DFT results

1. ZrNbSn2Te4Se4 (space group Pm, monoclinic): MACE-MPA-0 (machine-learned potential) (remark: doubtful: it includes the strain energy of another functional's geometry) mixing enthalpy with respect to Pm ZrNbSn2Te8 and Pm ZrNbSn2Se8 -4.575 meV/atom